DFT-LDA gives tetragonal (P42/nmc) Hf0.5Zr0.5O2 with Eu on 18.8% of the cation sites and compensating vacancies on 4.69% of the O sites (stress-free, one quasi-random Hf13Zr13Eu6O61 cell) (remark: not checked against measurements; the tetragonal cell is distorted, and is tetragonal only on average; nearer to cubic than to tetragonal) a shortest axis of the pseudocubic unit cell of 5.093 angstrom, a second-longest pseudocubic lattice parameter of 5.101 angstrom and a longest pseudocubic lattice parameter of 5.102 angstrom.

RPBE//rev-vdW-DF2 gives the formation of adsorbed 1,3-cyclohexadiene and O* from cyclo[CH(O)CHCH2CH2CHCH]* on Ir(111) (chd: 1,3-cyclohexadiene) an Ea from the adsorbed reactant of 1.07 eV.

r²SCAN gives the bcc tungsten (110) junction with a 7-atomic-plane N-terminated rock-salt TiN(111) liner (bottom-to-top order, commensurate at 10:9:10 surface unit cells, ≤1.3% strain, close-packed directions aligned) (remark: an idealized interface) a Q_Bader/A of the lower W of 10.8 e/nm², a Bader charge transfer per unit area, TiN (positive when the TiN donates electrons) of -21.5 e/nm² and a net charge per unit area of the top W from Bader analysis of 10.8 e/nm².

r²SCAN+SOC + Boltzmann transport with a constant relaxation time predicts that Zr5Al4 [P6_3/mcm] (crystal structure from r2SCAN) (remark: the same calculation in r2SCAN missed its lab check on Hall coefficients for a constant mean free path; so anisotropic that a polycrystal's value can lie far from the mean) has an ordinary RH at 295 K (H ∥ a, low-field limit, negative if electron-like) of -1.65 ×10⁻¹⁰ m³/C, a low-field ordinary RH (295 K, H ∥ c) of 14.5 ×10⁻¹⁰ m³/C and a direction-averaged ordinary low-field Hall coefficient RH at 295 K (negative for electrons) of 3.74 ×10⁻¹⁰ m³/C.